We ran DFT-LDA on Au_Hg (site 1 of 2) in Hg2GeSiAs4 in I-4, no. 82 (substituted fraction x = 1/8) (remark: doubtful: it includes the strain energy of another functional's geometry) and found that its substitution energy E_sub is 0.86 eV.

When AuNbS3 (gold niobium sulfide) in Cmcm, no. 63 is calculated with OFR2, the density of states N(E) averaged over approximately EF ± 0.4 eV is 0.079 states/eV per atom.

We ran DFT-LDA on a neutral Sn-on-Cd antisite (site 2 of 2) in Cd3SnS4 in P4/mmm (32-atom cell) and found that its density of states N(E) averaged over approximately EF ± 0.4 eV is 0.159 states/eV per atom.

We ran r²SCAN on the (100) surface of Mn-Fe-Ni compound MnFe5Ni6 in C2/m, no. 12 (slab thickness = 12.2 Å) (remark: doubtful: this method may have relaxed the cell to another structure than the given one) and found that its density of states N(E) averaged over approximately EF ± 0.2 eV is 0.563 states/eV per atom, its spin polarisation near the Fermi level is -41.35 % and its largest on-site spin moment is 3.583 Bohr magnetons.

We ran HSE on neutral B_i in Pd4Ga3Ge (palladium gallium germanide) in R3, no. 146 (32-atom cell, μi = μi(pure element)) (remark: doubtful: it includes the strain energy of another functional's geometry) and found that its formation enthalpy is 3.11 eV.

When orthorhombic platinum monosilicide in Pnma, no. 62 is calculated with OFR2, the computed band-gap energy is 0.00 eV. In experiments on it, the band gap is 0 eV (B31, a metal, no gap).

When Sn_V (12-fold site) in V3B2 (vanadium boride) in P4/mbm, no. 127 (substituted fraction x = 1/18) is calculated with r²SCAN, the density of states N(E) averaged over approximately EF ± 0.4 eV is 0.377 states/eV per atom.

We ran HSE on Ag_Zn (next to 3 In and 6 Sc) in Sc-Zn-In compound ScZnIn in P31m, no. 157 (substituted fraction x = 1/9) and found that its substitution energy E_sub is 0.03 eV.

We ran PET-OMAD-S+D3(BJ) (machine-learned potential) on AsSeCl in P3m1, no. 156 and found that its lowest zone-centre optic mode frequency (negative when imaginary) is 116.2 cm^-1.

We ran DFT-LDA on a thin film exposing the (101) face of Co-In compound CoIn2 (≈8 Å thick, Co → Ir substitution at the outermost Co sites) and found that its computed band-gap energy is 0.00 eV.

When InAl4P2As3 in I-4m2, no. 119 is calculated with HSE, the computed largest gap near EF is 1.942 eV and the computed E_LUMO − E_HOMO is 1.942 eV.

We ran rSCAN on neutral V_In (site 4 of 7) in In7AlP7As in Pm, no. 6 (32-atom cell, μi = μi(pure element)) (remark: doubtful: it includes the strain energy of another functional's geometry) and found that its formation enthalpy is 4.44 eV.

We ran r²SCAN on a neutral Ge vacancy (site 3 of 3) in SrGe2O5 in P-1 (48-atom cell) and found that its total spin moment ms of the cell is 2 Bohr magnetons and its largest on-site spin moment is 0.696 Bohr magnetons.

We ran HSE on LuScMn4C4 (lutetium scandium manganese carbide) in F222, no. 22 and found that its density of states N(E) averaged over approximately EF ± 0.4 eV is 0.303 states/eV per atom.

When the Sc-Ti-Ni compound ScTiNi in Pnma, no. 62 is calculated with N12, the density of states N(E) averaged over approximately EF ± 0.4 eV is 0.941 states/eV per atom.

When the (001) surface of beta-plumbic oxide (slab thickness = 3.4 Å) is calculated with GGA-PBEsol, the CBM depth below vacuum is 6.71 eV.